KCaPuCl6 (P-31c) was studied in r2SCAN+U, where its occupied Cl 3p band center relative to the valence band maximum equals -2.71 eV.
Within r2SCAN meta-GGA, Y5Rh19P12 (P-62m) is found to have a dNN(Rh–P) of 2.26 Å and a dNN(Y–P) of 2.95 Å.
Within r2SCAN meta-GGA, CsHgHF6 (Cm) is found to have a calculated direct gap Eg^dir of 0.83 eV and a calculated electronic band gap Eg with SOC included of 0.81 eV.
Within r2SCAN meta-GGA, IrAl2 (Cmcm) is found to have a reflectance (λ = 450 nm) of 37 %, a reflectance (λ = 550 nm) of 40 %, a reflectance (λ = 633 nm) of 42 % and a reflectance (λ = 650 nm) of 43 %.
Within r2SCAN meta-GGA, In7Sn2 (P-31m) is found to have an interband ε2 at 3 eV of 5.4 and an interband ε2 at 5 eV of 1.0.
Within r2SCAN meta-GGA, ZnSiAs2 (R3m) is found to have a dNN(Si–As) of 2.28 Å and a dNN(Zn–As) of 2.37 Å.
Ca2PtGa10 (I4/mmm) was studied in r2SCAN meta-GGA, where its interband ε2 at 3 eV equals 19 and its interband ε2 at 5 eV equals 6.2.
Within r2SCAN meta-GGA, BaPt2Ga (Pmmn) is found to have a plasma frequency of 4.18 eV, a root-mean-square Fermi velocity of 7.17 ×10⁵ m/s, a resistivity–mean free path product (ρλ) of 21.9 ×10⁻¹⁶ Ω m², a plasma frequency along the direction where it is lowest of 1.47 eV, a largest principal plasma frequency of 5.29 eV and a ρ × λ (best axis) of 14.8 ×10⁻¹⁶ Ω m².
Within r2SCAN meta-GGA, Nb3FeB7 (Cmcm) is found to have a density of states at the Fermi energy of 0.24 per eV per atom.
Within r2SCAN shifted to the HSE06 gap, Na5CaTaP4 (Cc) is found to have a long-wavelength refractive index of 2.52, an ε∞ of 6.37, an index of refraction n for 589 nm light of 2.96, a birefringence Δn at long wavelengths of 0.075, an optical birefringence at 589 nm of 0.171 and a direct absorption onset at α = 1 μm⁻¹ of 2.35 eV.
Within r2SCAN meta-GGA, ScZrFeCo (P4mm) is found to have a saturation magnetization of 0.008 T and a degree of spin polarisation at the Fermi energy of -39 %.
Within r2SCAN meta-GGA, PdAg4Sn (C2/m) is found to have an elastic stiffness constant C44 of 34.9 GPa, an elastic stiffness constant C55 of 25.5 GPa, an elastic stiffness constant C66 of 34.8 GPa, an elastic stiffness constant C15 of 15.9 GPa, an elastic stiffness constant C25 of 0.6 GPa and an elastic stiffness constant C35 of -33.1 GPa.
Within r2SCAN meta-GGA, TiIrSn (Cm) is found to have a G of 68.8 GPa, a Young's modulus E of 180 GPa, a Poisson coefficient of 0.31, a ρ_calc of 10.6 g cm⁻³, a bulk modulus B of 151 GPa and an AU of 0.23.
Within r2SCAN meta-GGA, CaMgAl3 (I-4m2) is found to have a density of states at the Fermi energy of 0.23 per eV per atom.
Within r2SCAN+rVV10, vacancy-ordered double perovskite Rb2HfCl6 (Fm-3m) is found to have a dNN(Hf–Cl) of 2.45 Å and a dNN(Rb–Cl) of 3.54 Å.
Y6Au2Se (P2_1/c) was studied in r2SCAN meta-GGA, where its net magnetization equals 0.16 μB/atom.
MnTiN2 (I4_1/amd) was studied in r2SCAN meta-GGA, where its width of the hyperbolic frequency range equals 0.00 eV and its mean interband ε″ (800–2500 nm) equals 19.
Within r2SCAN meta-GGA, Ni6ZnP (R-3m) is found to have a Zn-site Vzz of -1.45 ×10²¹ V/m², an EFG asymmetry parameter η at the Zn site of 0.00, a modulus of the zinc nuclear quadrupole coupling e²Qq/h of 4.29 MHz, a highest pure quadrupole resonance frequency of zinc of 1.29 MHz, a P-site Vzz of -4.04 ×10²¹ V/m² and an EFG asymmetry parameter η at the P site of 0.00.
Within r2SCAN+rVV10 shifted to the HSE06 gap, C12H28N12O2 (P-1) is found to have a refractive index n at 37° from [100] (λ = 589 nm) of 1.54, a n (λ = 589 nm, E at 34° to b) of 1.67 and a refractive index n for 589 nm light polarised at 32° to the c axis of 1.94.
Within r2SCAN meta-GGA, Mg4IrPt3 (P4/mmm) is found to have a cell volume per atom of 15.1 Å3/atom.
Cs2PbHgO4 (C2) was studied in r2SCAN shifted to the HSE06 gap, where its direct absorption onset at α = 1 μm⁻¹ equals 2.77 eV, its calculated offset of the absorption onset above the band gap equals 0.15 eV, its direct absorption onset at α = 10 μm⁻¹ equals 3.36 eV, its linear absorption coefficient (direct transitions, 589 nm) equals 0.00 per μm and its η_max of an ideal 0.5 μm thick solar cell (direct transitions only) equals 6.9 %.
YRuGe2 (P21/m) was studied in r2SCAN meta-GGA, where its interband ε2 at 0.5 eV equals 33, its interband ε2 at 0.75 eV equals 28, its interband ε2 at 1 eV equals 22, its interband ε2 at 1.25 eV equals 22, its interband ε2 at 1.5 eV equals 21 and its interband ε2 at 2 eV equals 16.
Cu3Al (P6_3/mmc) was studied in r2SCAN meta-GGA, where its shortest Cu–Cu bond length equals 2.56 Å and its dNN(Cu–Al) equals 2.57 Å.
Zr4PtGa (P4/mcc) was studied in r2SCAN meta-GGA, where its ⟨V_Bader⟩(Zr) equals 18.9 Å³, its ⟨V_Bader⟩(Pt) equals 24.4 Å³ and its ⟨V_Bader⟩(Ga) equals 22.5 Å³.